Computed values

Sn-doped Si3Ge (P-4m2, 6.25% of Ge sites substituted, 7.5×10²⁰ cm⁻³), ordered alloy, periodic array of neutral dopants, at the undoped r2SCAN lattice, site symmetry -42m by r²SCAN (remark: not checked against measurements) => average Sn nearest-neighbor distance 2.531 angstrom, deviation of the tin position from the ideal site 0.00 angstrom, mean radius R1 of the replaced atom's first coordination shell in the dopant-free host 2.396 angstrom
the 180° domain wall on (21-30) in wurtzite ZnSe, an IDB* with a kink every 2½ cells, whose step moves those kinks, at +3% biaxial strain across the polar axis by r²SCAN (remark: not checked against measurements) => DW energy 117.1 mJ/m², DW migration barrier (whole wall, one step) 70.1 mJ/m², polarization difference across the domain wall 108.8 μC cm⁻²
clean (100) surface of TiN, reaction MoCl5 → MoCl5* (between the inhibitors) at a full inhibitor layer of methanethiol (bound by MeSH → CH3S* + ½ H2; 6.2 per nm²), less one molecule per cell,, 1.78 nm² cell, gas at 10 Pa by transition-state theory on rev-vdW-DF2//r2SCAN+rVV10 (remark: not checked against measurements; from a constrained structure, not a true saddle; its electronic state is in doubt; the adsorbed precursor is ionized, so this holds only at about one per cell; the product can fall back, so it assumes a further step that takes 1 s; the top may be a constrained point on the way into the layer; with estimated vibrations) => log₁₀ of the net reaction rate per surface site (s⁻¹) at 250 °C, side reactions ignored 1.0, log₁₀ of the net reaction rate per surface site (s⁻¹) at 400 °C, side reactions ignored -2.6, log₁₀ of the net reaction rate per surface site (s⁻¹) at 550 °C, side reactions ignored -4.8
clean Ru(0001), inhibitor layer of (dimethylamino)dimethyl(3,3,3-trifluoropropyl)silane (bound by SiMe2(C2H4CF3)(NMe2) → SiC7H15NF3* + ½ H2), 1.57 nm² cell by r2SCAN+rVV10 (remark: this method missed its lab check on layers' densities and losses) => reaction energy per newly adsorbed molecule as the surface density rises from 0 to 0.6 molecules/nm² -1.74 eV, reaction energy per newly adsorbed molecule as the surface density rises from 0.6 to 1.3 molecules/nm² -1.43 eV, reaction energy per newly adsorbed molecule as the surface density rises from 1.3 to 1.9 molecules/nm² -1.23 eV, reaction energy per newly adsorbed molecule as the surface density rises from 1.9 to 2.5 molecules/nm² -0.18 eV
amorphous InGaZnO4 with 6.9 OH groups/nm², Cl atom (bonded to Al, and to Ga of the surface) of intact adsorbed AlCl3, coverage 0.86 per nm² by PBEsol ΔSCF on r2SCAN+rVV10 geometries (remark: not checked against measurements; one small patch, and a learned potential made the glass; the surface is metastable, as it has a lower form; a bond of the surface opens) => ΔEB(Cl 2p3/2) relative to Al-bonded Cl in AlCl3 gas -2.46 eV
bare α-Al2O3(0001), surface Al atom (bonded to 3 O, and to F of the adsorbate; 0.3 Å above the adsorbate-free surface's top heavy atom) beside reacted WF6 (split into F4W (on Al and O) and 2 × F (on Al)), coverage 0.73 per nm² by r2SCAN ΔSCF on r2SCAN+rVV10 geometries (remark: its lab check passed, but had no case like this; other products may be lower) => Al 2p3/2 relative binding energy (substrate line set to zero) 0.51 eV, initial-state contribution to the substrate-referenced aluminum 2p3/2 binding-energy shift 0.04 eV, final-state term of ΔEB(Al 2p3/2) relative to the substrate peak 0.47 eV
the reaction cyclo[CH2CH2CHCHCH2CHCHCH]* → cyclo[CH2CHCHCHCH2CHCHCH]* + H* on Rh(111) by RPBE//rev-vdW-DF2 (remark: not checked against measurements) => surface reaction energy ΔE, each adsorbate in its own cell -0.25 eV
interstitial oxygen just below the silicon-terminated (011) surface of IrSi, axes b < a < c, the most weakly bound atom of an adsorbed layer of 5.1 O atoms/nm² (4 per cell), with the others left on the surface, most stable site up to 2.15 Å deep by RPBE on rescaled rev-vdW-DF2 geometries (remark: the same calculation in rev-vdW-DF2 missed its lab check on pure metals; the layer reconstructs the surface, and other reconstructions may be lower; a whole plane shifted sideways, so it may depend on the slab's size; metastable, as a structure with another adatom moved lies lower; reference state: metastable, as a structure with a displaced host atom lies lower) => energy referenced to oxygen adsorbed on the surface 1.22 eV
Re(0001) with 3.8 O per nm² on its terrace, etch step *ReO + *O → ReO2(g) (the Re is an adatom, and takes O from the terrace), 1.05 nm² cell by r2SCAN+rVV10 (remark: not checked against measurements) => activation energy barrier 0.68 eV, reverse barrier from the adsorbed products 0.44 eV
metathesis reaction Co(CH2CHCH2)(CO)3 + BH3 → CoH(CO)3 + BH2CH2CHCH2 in the gas phase by ωB97M-V//ωB97X-D3(BJ) (remark: not checked against measurements) => enthalpy change at 298 K from the separated reactants to the singlet activated complex of step 1 of 2 42.9 kJ mol⁻¹
otherwise H-covered Si(001)-2×1, with its top layer of Ge, band of the rock of BH2 bonded to two Ge (mixed with the twist of BH2 bonded to two Ge; one mode per cell) at the reacting site after the step B2H6(g) → BH3* + BH3(g) (at the two atoms of one dimer (bare Ge and bare Ge)), 2.4 nm² cell by r2SCAN+rVV10 (remark: not checked against measurements; this method's intensities are noisy on Si and Ge, and weak ones by twofold or more; the product may have lower forms) => out-of-plane IR intensity per cell 0.0 km/mol
intermediate in the aqueous cleavage of the Zn-O bond of Zn(OH)(H2O)2-OZn(OH)(H2O)2 (a cluster model of an oxide of In, Ga, Zn or Sn, such as IGZO or ITO) by H2SO4, 3 further explicit waters, etchant at 1 mol/L, its parts already together, a path on which the metal first binds the new group; at this point: with the bond whole and a new group other than water on the metal by ωB97M-V/SMD//B3LYP-D4 => Zn-O WBO (bond to leaving group) 0.19, q_IAO(central Zn) 1.56 e, IAO charge q(O) of the leaving atom -1.17 e
WC (P-6m2), self-supporting film (orientation (0001), thickness 4.12 nm), 29 atomic layers, both faces W-terminated, 300 K, current along [11-20] by RPBE on rescaled r2SCAN geometries (remark: not checked against measurements) => width-normalised ballistic conductance for a chemical potential shift of -0.2 eV 21.0 G₀/nm, width-normalised ballistic conductance for a chemical potential shift of -0.1 eV 18.6 G₀/nm, width-normalised ballistic conductance for a chemical potential shift of +0.1 eV 14.2 G₀/nm, width-normalised ballistic conductance for a chemical potential shift of +0.2 eV 12.3 G₀/nm
cleavage of the Ge–O bond by aqueous HF2⁻ in the GeF3-OGe(OH)3 cluster model of GeO2, 3 further explicit waters, etchant at 1 mol/L, associative path by ωB97M-V/C-PCM//B3LYP-D4 (remark: this method missed its lab check; the change with temperature is unreliable) => log10 of the pseudo-first-order Eyring rate constant per bond in s⁻¹ at 80 °C and 1 mol/L etchant 7.2
rutile polymorph of TiO2, (001) film at +1% biaxial strain, space group I212121, the ideal rutile cell's axes a ≤ b, single domain at 0 K and fixed strain by PBEsol (remark: the same calculation in r2SCAN+rVV10 missed its lab check; its symmetry isn't settled; undoped rutile TiO2 comes out much too soft) => out-of-plane differential permittivity averaged over fields from −1 to +1 MV/cm 477, induced OOP polarization at a bias field of 1 MV/cm 42.13 μC cm⁻², stored energy density U (E = 1 MV/cm, out of plane) 14.50 J/cm³
Pd5ZnSe (P4/mmm), r2SCAN structure by r2SCAN with spin–orbit coupling => areal ballistic conductance for transport normal to the (001) plane 0.307 ×10¹⁵ S/m², areal ballistic conductance for transport normal to the (100) plane 0.224 ×10¹⁵ S/m², areal ballistic conductance for transport normal to the (110) plane 0.226 ×10¹⁵ S/m², areal ballistic conductance for transport normal to the (101) plane 0.252 ×10¹⁵ S/m², areal ballistic conductance for transport normal to the (111) plane 0.238 ×10¹⁵ S/m²
indium gallium oxide (amorphous, 1 In per 5 Ga), O atom (bonded to 2 In and 2 Ga; 2.50 Å from the defect) at interstitial H (charge -1; as H on metal; nearest metals Ga at 1.7 Å, In at 2.3 Å, Ga at 2.5 Å, In at 2.8 Å and In at 3.1 Å) by r²SCAN (remark: such values missed their lab check; a learned potential made the glass; usually not the lowest form at this charge) => ¹⁷O QCC (C_Q) 2.59 MHz, electric field gradient asymmetry parameter 0.47
free pair of neutral cadmium and iridium atoms, lowest electronic state found, spin-unrestricted by scalar-relativistic r2SCAN => 2M_S at R = 0.4 Å 3, 2M_S at R = 0.5 Å 3, 2M_S at R = 0.6 Å 1, 2M_S at R = 0.7 Å 1, 2M_S at R = 0.8 Å 1, 2M_S at R = 0.9 Å 1
wurtzite GaN with Yb on 16.7% of the cation sites, stress-free, one quasi-random Ga40Yb8N48 cell, uniform polarization reversal through the layered hexagonal structure by r²SCAN (remark: the same calculation in r2SCAN+rVV10 missed its lab check; real films switch at far lower fields) => Ec (intrinsic, max. path slope, forward) 30.6 MV/cm, homogeneous-switching coercive field from the path's steepest slope, backward 30.6 MV/cm
amorphous In-Ga-Zn oxide (In:Ga:Zn = 1:1:4), O atom (bonded to 1 In and 3 Zn; 3.83 Å from the defect) at interstitial H (charge +1; as a hydroxyl; nearest metals Zn at 2.3 Å, Ga at 2.5 Å, Zn at 2.5 Å, In at 2.6 Å and Zn at 2.9 Å) by r²SCAN (remark: such values missed their lab check; a learned potential made the glass; includes a lasting rearrangement of the glass) => ¹⁷O QCC (C_Q) 1.89 MHz, electric field gradient asymmetry parameter 0.32
one added water molecule (whole or as two hydroxyls) in amorphous In-Zn oxide (In:Zn = 5:1), at a site beside a void where it rests at charge 0 as two hydroxyls, with O bonded to Zn at 2.01 Å, Zn at 2.06 Å, In at 2.16 Å, and O bonded to In at 2.25 Å, In at 2.27 Å, In at 2.28 Å, Fermi level at the conduction band minimum, against water vapour by DD-PBE0 (remark: a learned potential made the glass; not checked against measurements, and a related check on crystals missed; without dispersion; one site in one model; includes a lasting rearrangement of the glass) => defect formation energy E^f[X^q] for q = 0 -1.30 eV
Ni (Fm-3m), in shear on (110) along [1-10], other stresses relaxed by PBEsol => ΔV/V0 at shear strain γ = 19.2% 0.7 %, ΔV/V0 at shear strain γ = 21% 0.8 %
germanium (100)-(2×1) with a single chlorine on each dimer atom, etch step (*Ge)GeCl3 + *Ge-Cl → *Ge-*Ge + GeCl4(g), where the two that stay were already bonded before the step (GeCl4 leaving, with a neighbour's Cl; once the site has reacted with 2 Cl2), 1.28 nm² cell by transition-state theory on rev-vdW-DF2//r2SCAN+rVV10 (remark: r2SCAN+rVV10 missed its lab check on barriers; includes the strain of a crowded layer) => log10[k(25 °C)/s⁻¹] for crossing the barrier 10.3, log10[k(250 °C)/s⁻¹] for crossing the barrier 11.8
bis(N,N'-diisopropylacetamidinato)iron adsorbed on α-cristobalite SiO2(101) with 4.9 single silanols per nm², coverage 0.61 per nm², intact by r2SCAN+rVV10 (remark: this method missed its lab check) => E_ads (negative for stable adsorption) -1.26 eV
atomic H adsorbed on AlN(10-10), with one OH on each top Al and one H on each top N, coverage 1.08 per nm² by ωB97M-V//r2SCAN+rVV10 (remark: not checked against measurements; the surface is metastable, as it has a lower form) => E_ads (negative for stable adsorption) 0.02 eV, adsorption energy relative to ½ H2 2.37 eV
gas-phase dissociative ionization e⁻ + In(hfac) → In + hfac⁺ (rearranged) + 2 e⁻, hfac: hexafluoroacetylacetonato by r2SCAN-D4//ωB97X-D3(BJ) (remark: not checked against measurements) => minimum energy thermochemically required for the reaction at 0 K 14.34 eV
amorphous InGaZnO_x (In/Ga/Zn molar ratio 2/1/1), In atom (bonded to 6 O; 3.64 Å from the defect) at an O vacancy holding one H (charge -1; as H on metal; the missing O was bonded to 1 In and 2 Ga; nearest metals Ga at 1.8 Å, In at 2.1 Å, Ga at 2.7 Å, In at 3.2 Å and Zn at 3.3 Å) by HSE06 on r2SCAN geometries (remark: such values missed their lab check, which had only other elements; a learned potential made the glass; it may ionize in a larger cell; metals trap two of the electrons, and in HSE06 such forms are almost never as stable as charge +1; includes a lasting rearrangement of the glass) => C_Q(¹¹⁵In) 85 MHz
Mo(110) whose terrace holds 8.0 F atoms per nm², etch step *MoOF + *F → MoOF2(g) (the Mo is an adatom, and takes F from the terrace), 1.12 nm² cell by r2SCAN+rVV10 (remark: not checked against measurements; other bonds change too; the open-shell product is less sure) => ΔE to the separated products 4.65 eV, ΔE_des of the gaseous product 4.03 eV, desorption energy of the gas-phase product from its most stable adsorbed configuration found 4.18 eV
amorphous InGaZnO_x (In/Ga/Zn molar ratio 3/1/2), In atom (neighbours O at 2.11, 2.12, 2.16, 2.19, 2.21 and 2.24 Å; nearest metal In at 3.13 Å; 4.6 Å from the defect) at an O vacancy (charge +1; the missing O was bonded to 2 In and 1 Ga; nearest metals Ga at 1.7 Å, In at 2.2 Å, In at 2.4 Å, Ga at 3.2 Å and Zn at 3.4 Å) by HSE06 on r2SCAN geometries (remark: a learned potential made the glass; it may ionize in a larger cell; this form is never the stable one in HSE06) => s-orbital spin population in the atom's PAW sphere 0.003 electrons, l = 1 projected spin population in the atom's PAW augmentation sphere 0.002 electrons, atomic d spin population ρd within the PAW radius 0.002 electrons
amorphous In-Ga-Zn oxide (In:Ga:Zn = 1:3:2), O atom (neighbours Ga at 1.98 Å (which has 5 O), Zn at 1.98 Å (4 O), Ga at 2.02 Å (3 O), Zn at 2.05 Å (4 O); 3.27 Å from the defect) at an O vacancy holding one H (charge -1; as H on metal; the missing O was bonded to 1 In, 1 Ga and 2 Zn; nearest metals Zn at 1.4 Å, Ga at 1.6 Å, Zn at 2.3 Å, In at 2.4 Å and Ga at 3.4 Å) by HSE06 ΔSCF on r2SCAN geometries (remark: not checked against measurements; a learned potential made the glass; it may ionize in a larger cell; metals trap two of the electrons, and in HSE06 such forms are almost never as stable as charge +1; without the cell's charged background, about 0.2 eV higher per unit of positive charge) => ΔBE(O 1s) relative to the O mean in the defect-free film 0.08 eV
rock salt MgO, Cr_Mg center, charge +1, 3 unpaired electrons, no free-carrier scattering, 1e20 defects/cm³ by PBEsol (partly with r2SCAN force constants) + T-matrix and Boltzmann transport (remark: the same calculation in r2SCAN missed its lab check on dopants that give free carriers; leaves out scattering by the defect's spin or reorientation) => LTC at 300 K with the defect modelled solely by its mass difference ΔM 47.8 W m-1 K-1
SiC (F-43m), O on C's site at the coherent twin boundary on (111), a rotation twin, charge 0 by r²SCAN (remark: not checked against measurements; the charge may not stay on the guest; a lower structure may be missing) => segregation energy at the site closest to the fault plane (negative = bound) 0.487 eV, E_seg at the most stable site near the fault, negative for binding 0.120 eV, change in fault energy per 1% of sites, estimated for a dilute random solid solution 21.1 mJ/m²